Simulation summary

At the DFT (r2SCAN) level, monoclinic Be$_2$AlSi$_2$N$_5$ [P2$_1$] shows a theoretical density of 3.25 g/cm3, an energy above the lowest-energy combination of other phases of 37 meV per atom and an atomization energy per atom of 5.86 eV atom⁻¹.
At the r2SCAN+rVV10 level, orthorhombic CaHf$_2$N$_3$ [Immm] shows a theoretical density of 9.98 g/cm3, an energy above the lowest-energy combination of other phases of 47 meV per atom, an atomization energy per atom of 6.92 eV atom⁻¹ and a density of states at the Fermi level of 0.20 per eV per atom.
At the r2SCAN+U level, rhombohedral Mn$_3$In$_3$TiSbO$_{12}$ [R3] shows a theoretical density of 6.10 g/cm3 and an energy above the lowest-energy combination of other phases of 36 meV per atom.
At the r2SCAN+rVV10 level, orthorhombic ordered Mg$_{0.5}$Zn$_{0.5}$O [Pna2$_1$] shows a theoretical density of 4.31 g/cm3, an energy above the lowest-energy combination of other phases of 64 meV per atom and an atomization energy per atom of 4.57 eV atom⁻¹.
At the r2SCAN+rVV10 level, willemite-type zinc germanate shows a theoretical density of 4.80 g/cm3, an energy above the lowest-energy combination of other phases of 47 meV per atom and an atomization energy per atom of 4.43 eV atom⁻¹. In experiments on it, the density is 4.823 g/cm³ (R-3).
According to DFT (r2SCAN), hexagonal niobium pentoxide (Nb$_2$O$_5$) [P6$_4$] has a theoretical density of 3.93 g/cm3, an energy above the lowest-energy combination of other phases of 105 meV per atom and an atomization energy per atom of 6.65 eV atom⁻¹. In experiments on Nb2O5 (phase not stated), the density is 4.47 g/cm³ (theoretical (fully dense)) and the cohesive energy is 6.79 eV per atom.
At the SCAN level, Na2BiNbO6 [R3] shows a theoretical density of 5.48 g/cm3.
At the DFT (r2SCAN) level, hexagonal ErZnSi [P6$_3$/mmc] shows a theoretical density of 7.64 g/cm3, an energy above the lowest-energy combination of other phases of 12 meV per atom and a density of states at the Fermi level of 0.43 per eV per atom.